With DFT-PBEsol, we obtain for the band of the symmetric Ga-C stretch of CH2 bonded to C and Ga (2 modes per cell) at the reacting site after the step O-H* + GaEt3 → O-GaEt2* + C2H6 on HfO$_{2}$($\bar{1}$11) (monoclinic, hydroxylated, terminal OH 2.3/nm², bridging OH 2.3/nm²) (A$_{cell}$ = 1.3 nm²) (remark: not checked against measurements; the product may have lower forms; less sure, as it couples to atoms that were held; rough, from few k-points) an IR intensity per cell summed over both in-plane directions of 500 km/mol.

With LAK on r²SCAN geometries, we obtain for an O atom (bonded to 3 Ga; 2.76 Å from the defect) at an O vacancy (charge +2; the missing O was bonded to 2 Ga and 1 Zn; nearest metals Ga at 2.0 Å, Zn at 2.2 Å, Ga at 2.2 Å, Ga at 2.9 Å and Ga at 2.9 Å) in amorphous 1:3:2 indium-gallium-zinc oxide (remark: such values missed their lab check; a learned potential made the glass) a nuclear quadrupole coupling constant C_Q of ¹⁷O of 5.66 MHz.

Calculations on B on Mg's site next to Ti on Mg's site in MgO [Fm-3m] (charge -1, spin 1, about Cs symmetry, nucleus: O with 5 Mg at 1.96 to 2.07 Å, 3.68 Å from the atom with the most spin, mean of 2 alike) with DFT-HSE06 yield a ¹⁷O principal hyperfine coupling constant (smallest in magnitude) of -7.14 MHz, a ¹⁷O A-tensor eigenvalue of intermediate magnitude of -7.39 MHz, a largest-magnitude principal value of the ¹⁷O hyperfine tensor of -12.5 MHz and a core-polarization contribution to the ¹⁷O isotropic hyperfine coupling constant of 1.17 MHz.

Calculations on the elementary step CH$_{2}$CHCHC* → CHCHCHC* + H* at the Al/Ru-terminated (110) surface of RuAl with RPBE//rev-vdW-DF2 (remark: not checked against measurements) yield a reaction energy for separately adsorbed reactants and products of -0.29 eV.

With RPBE//r²SCAN+rVV10, we obtain for the reaction O-H* + LaCp3 → O-La(C5H5)2* + CpH (first ligand exchange) on α-Al$_{2}$O$_{3}$(0001) bearing 15.3 bridging OH per nm² (hydroxylated) (lateral cell size 1.37 nm²) (remark: r2SCAN+rVV10 missed its lab check on barriers) an activation energy from the adsorbed state of 1.32 eV, a saddle-point energy relative to the reactant asymptote of 2.31 eV, an activation barrier for the reverse reaction, starting from the adsorbed products of 1.35 eV and a maximum rise in energy from any state to a later one on the full reaction and desorption profile of 2.31 eV.

With rev-vdW-DF2, we obtain for SiO$_{2}$(101)-supported Mn_6 (α-cristobalite phase, 2.4 –OSiMe3 and 2.4 –OH per nm² of surface) (most stable cluster geometry obtained, surface reaction not included) (remark: the same calculation in r2SCAN+rVV10 missed its lab check; an atom lies within the surface; may include a change of the surface itself; includes the cost of raising sunken adatoms to the surface; rests on an intact structure that is metastable against reacting with the surface; its magnetic state differs between methods) an E$_{b}$/n relative to isolated adatoms (positive = attractive) of 1.33 eV and a binding energy of one atom to the rest of the adsorbed cluster, relative to an isolated adatom (positive if bound) of 2.25 eV.

With harmonic transition-state theory on RPBE//rev-vdW-DF2, we obtain for the reaction Ru(EtCp)(dmpd)* → Ru(EtCp)* + dmpd* on Ru(10-15) precovered with 1.2 (EtCp) per nm² (1.69 nm² cell, dmpd: 2,4-dimethylpentadienyl) (remark: may be too fast, as any rise to the separated fragments isn't counted) a log10 of the rate constant of the forward reaction in s⁻¹ at 200 °C of 11.4, a log10 of the rate constant of the forward reaction in s⁻¹ at 300 °C of 11.6, a log10 of the rate constant of the forward reaction in s⁻¹ at 400 °C of 11.8 and a log10 of the probability of reaction per impinging gas molecule at 300 °C, provided the layer does not block it of -0.3.

Calculations on Rh in place of one Si atom 5.0 Å below the Si/Ti-terminated TiSi(210) surface (axes b < c < a) with r²SCAN+rVV10 on rescaled rev-vdW-DF2 geometries (remark: the same calculation in rev-vdW-DF2 missed its lab check on pure metals) yield an energy to replace one silicon atom with rhodium using the elemental solids as reservoirs of 0.99 eV.

With HSE06 on r²SCAN geometries, we obtain for an O atom (bonded to 3 In; 2.84 Å from the defect) at an O vacancy (charge +2; the missing O was bonded to 4 In; nearest metals In at 2.1 Å, In at 2.2 Å, In at 2.5 Å, In at 2.6 Å and Zn at 3.4 Å) in amorphous 10:1:1 indium-gallium-zinc oxide (remark: such values missed their lab check; a learned potential made the glass) a nuclear quadrupole coupling constant C_Q of ¹⁷O of 5.71 MHz.

Calculations on a V_N–2H complex near the Al$_{2}$O$_{3}$/Al$_{0.25}$Ga$_{0.75}$N(0001) interface (1.5 Å from the Al$_{2}$O$_{3}$/Ga-face Al$_{0.25}$Ga$_{0.75}$N(0001) interface (interface 1), on the Al$_{0.25}$Ga$_{0.75}$N side) with DFT-r2SCAN (remark: one site in one model; a metastable level in HSE06; its depth differs with its charge; the same calculation in HSE06 missed its lab check) yield a thermodynamic charge-state transition energy (+3/+2) from the valence band top of Al$_{0.25}$Ga$_{0.75}$N of 1.99 eV and a thermodynamic charge-state transition energy (+2/+1) from the valence band top of Al$_{0.25}$Ga$_{0.75}$N of 1.04 eV.

With DFT-r2SCAN, we obtain for an O atom (bonded to 2 Ga and 1 Zn; 2.86 Å from the defect) at an O vacancy (charge +2; the missing O was bonded to 2 Ga and 2 Zn; nearest metals Ga at 2.0 Å, Zn at 2.4 Å, Ga at 2.8 Å, Zn at 2.9 Å and Zn at 3.3 Å) in amorphous 1:4:1 indium-gallium-zinc oxide (remark: not checked against measurements; a learned potential made the glass; without the cell's charged background, about 0.2 eV higher per unit of positive charge; with the core hole its sign may differ) an initial-state ΔBE(O 1s) vs. the O mean in the defect-free film of 0.28 eV and an initial-state contribution to the O 1s binding energy shift, referenced to the same atom with no defect present of 0.21 eV.

With r²SCAN-D4/SMD//B3LYP-D4, we obtain for the aqueous cleavage of the Si-O bond of SiH2(GeH3)-OH (a cluster model of SiGe) by OH⁻ (3 further explicit waters, etchant at 1 mol/L, associative path) (remark: this method missed its lab check) a Δ‡G at 25 °C (greatest increase from the reactants or any preceding local minimum) of 54.1 kJ mol⁻¹ and a log10 of the pseudo-first-order Eyring rate constant per bond in s⁻¹ at 25 °C and 1 mol/L etchant of 3.3.

With r²SCAN with HSE06 band edges, we obtain for Pt$_{\mathrm{i}}$ in InAl$_{7}$N$_{8}$ [Cm] (ordered alloy, Pt chemical potential of -1.88 eV with respect to elemental platinum) (remark: a lower state may be missing; not checked against measurements) a defect formation energy ΔH$_{D}$,q (q = +1, E$_{F}$ = E$_{V}$) of 6.01 eV, a defect formation energy ΔH$_{D}$,q (q = 0, E$_{F}$ = E$_{V}$) of 7.51 eV, a defect formation energy ΔH$_{D}$,q (q = -1, E$_{F}$ = E$_{V}$) of 12.38 eV, a defect formation energy ΔH$_{D}$,q (q = -2, E$_{F}$ = E$_{V}$) of 17.42 eV and a formation energy for E$_{F}$ in the middle of the band gap of 7.51 eV.

With DFT-HSE06, we obtain for Mn$_{\mathrm{Zr}}$ in monoclinic ZrO$_{2}$ (spin-polarized, total moment 4 μB at charge state +1 and 3 μB at charge state 0) (remark: the spin is unsure; the host itself traps this carrier about as well) a (0/+1) defect level above the top of the valence band of 0.66 eV and a (0/+1) defect level below the bottom of the conduction band of 4.63 eV.

With DFT-r2SCAN, we obtain for a Ga atom (with a share of the trapped electrons; neighbours O at 1.84, 1.89 and 1.91 Å; nearest metal In at 2.85 Å; 1.7 Å from the defect) at an O vacancy (charge 0; the missing O was bonded to 1 In, 1 Ga and 1 Zn; nearest metals Ga at 1.7 Å, In at 1.8 Å, Zn at 1.9 Å, Ga at 3.7 Å and In at 4.0 Å) in amorphous 1:2:1 indium-gallium-zinc oxide (remark: such values missed their lab check; a learned potential made the glass) a C_Q(⁷¹Ga) of -15.3 MHz and an electric-field-gradient (EFG) asymmetry η of 0.29.

With DFT-HSE06, we obtain for In on Si's site next to Te on Si's site in diamond cubic Si [Fd-3m] (in its lowest form at each charge) a defect relaxation volume for q = 0 of 22.4 Å^3, a rate of change of formation energy with (001) in-plane biaxial tensile strain at charge 0 of -172 meV/%, a dE_f/dε for uniaxial stress ∥ [110] (ε > 0 in tension, q = 0, min. over orientations) of -104 meV/% and a dE_f/dε for uniaxial stress ∥ [110] (ε > 0 in tension, q = 0, max. over orientations) of -58 meV/%.

Calculations on N on O's site next to Si on Ge's site in rutile GeO2 [P42/mnm] (charge 0, spin 1/2, about C2v symmetry, nucleus: Ge with 5 O at 1.88 to 1.92 Å and 1 N at 1.93 Å, 1.93 Å from the atom with the most spin, mean of 2 alike) with DD-PBE0 on HSE06 geometries (remark: the isotropic part lacks core polarization) yield an isotropic ⁷³Ge hyperfine constant of 20.3 MHz and a b(⁷³Ge) (hyperfine tensor with A∥ = a + 2b) of 0.53 MHz.

With r²SCAN ΔSCF on r²SCAN+rVV10 geometries, we obtain for a B atom (bonded to 3 F, and to O of the surface) of intact adsorbed BF3 on Si$_{0.5}$Ge$_{0.5}$(100) with every Si–Ge dimer saturated by OH (on Si) and H (on Ge), adjacent dimers in a row oppositely oriented (0.82 nm⁻² coverage) (remark: not checked against measurements; one random arrangement of the alloy) a B 1s BE shift from B with 3 bonded F neighbors in BF$_{3}$ vapor of -3.76 eV, an initial-state component of the B 1s binding energy shift with respect to B coordinated by 3 F atoms in gaseous BF$_{3}$ of -1.09 eV and a final-state component ΔE$_{final}$ of the B 1s shift from B bonded to 3 F in BF$_{3}$ gas of -2.67 eV.

Calculations on the reaction Ni(Me-amd)* + H* → Ni* + HMe-amd* on Ni/Si-terminated NiSi(010) (axes b < a < c) (HMe-amd: N,N'-dimethylacetamidine, Me-amd: N,N'-dimethylacetamidinate) with harmonic transition-state theory on optB88-vdW//rev-vdW-DF2 (remark: the same calculation in rev-vdW-DF2 missed its lab check on barriers; the saddle is only one stage's, and another may be higher; DFT didn't follow the whole path) yield a log10(k$_{f}$/s⁻¹) at 200 °C, per site at unit coverages of 0.1, a log10(k$_{f}$/s⁻¹) at 300 °C, per site at unit coverages of 2.4, a log10(k$_{f}$/s⁻¹) at 400 °C, per site at unit coverages of 4.1 and a log10 of the reverse rate coefficient in s⁻¹ per surface site at 300 °C, for unit coverages of the reacting species of 6.0.

With DFT-HSE06, we obtain for one added water molecule (whole or as two hydroxyls) in amorphous Ga-Zn oxide (Ga:Zn = 5:1) (at a site beside a void where it rests at charge 0 as a whole molecule, with O bonded to Ga at 2.14 Å) (remark: a learned potential made the glass; not checked against measurements, and a related check on crystals missed; one site in one model) a ΔE(molecule → 2 OH) of 0.09 eV.

With r²SCAN-D4//ωB97X-D3(BJ), we obtain for the gas-phase dissociation BCl2(NC4H8) → BCl(NC4H8) + Cl (ligand: pyrrolidino) (remark: not checked against measurements) a bond dissociation energy at 0 K of 5.06 eV.

With rev-vdW-DF2, we obtain for the band of the symmetric Mo-O stretch of O bonded to C and two Mo (mixed with the skeletal bend at O bonded to C and two Mo; one mode per cell) at the reacting site after the step OMe* → H2C=O* + H* (earlier: OMe is adsorbed alone) on uncovered (110) face of molybdenum (A$_{cell}$ = 1.1 nm²) (remark: the product may have lower forms) an average bond length for the stretching mode of 2.103 angstrom.

Calculations on Ta$_{\mathrm{Al}}$ in wurtzite AlN [P6$_{3}$mc] (charge 0, spin 1, about C3v symmetry, nucleus: Al with 4 N at 1.86 to 1.90 Å, 3.19 Å from the atom with the most spin, mean of 6 alike) with PBEsol on HSE06 geometries (remark: the isotropic part lacks core polarization) yield an isotropic hyperfine parameter a for ²⁷Al of 10.3 MHz and a b(²⁷Al) = (A$_{∥}$ − A$_{iso}$)/2 of 0.71 MHz.

With RPBE at r²SCAN's lattice, we obtain for a Mo$_{\mathrm{In}}$-Al$_{\mathrm{In}}$ pair in cubic In$_{2}$O$_{3}$ (C1 geometry, q = +3) (remark: the structure may be metastable in r2SCAN; further local modes may be missing) a length of the shortest Al–O bond at the defect center of 1.888 angstrom.